First-principles data

B3LYP-D4/C-PCM run on the intermediate in the aqueous cleavage of the V-O bond of VO(OH)2-OVO(OH)2 (a cluster model of V2O5) by F⁻, 3 further explicit waters, etchant at 1 mol/L, a path on which the metal first binds the new group; at this point: with the bond whole and a new group other than water on the metal finished: V-O distance (bond to the leaving group) = 1.806 Å, V-F distance (new bond) = 1.814 Å, angle between the new bond and the bond to the leaving group = 109 degrees